Calculated properties

At the rVV10 level, C8H7SbS2 (P21) shows an enthalpy of formation of 0.11 eV atom⁻¹.

According to r2SCAN, BaNa6P (No. 166) has an enthalpy of formation of -0.11 eV atom⁻¹.

At the MS0 level, FeIr2Al3 (P4/mmm) shows an enthalpy of formation of -0.85 eV atom⁻¹.

According to MACE-MPA-0 (machine-learned potential), ScAsO3 (R3m) has an enthalpy of formation of -2.52 eV atom⁻¹.

According to MACE-MPA-0 (machine-learned potential), Pb5ZnSe3Te3 (No. 156) has an enthalpy of formation of -0.44 eV atom⁻¹.

At the SCAN level, PbZnS2 (I-42d) (remark: doubtful: it includes the strain energy of another functional's geometry) shows an enthalpy of formation of -0.64 eV atom⁻¹.

At the HSE06 level, In4MnPd5 (No. 123) (remark: not the ground state) shows an enthalpy of formation of -0.72 eV atom⁻¹.

At the r2SCAN-L level, PdPtS4 (No. 29) (remark: doubtful: it includes the strain energy of another functional's geometry) shows an enthalpy of formation of -0.19 eV atom⁻¹.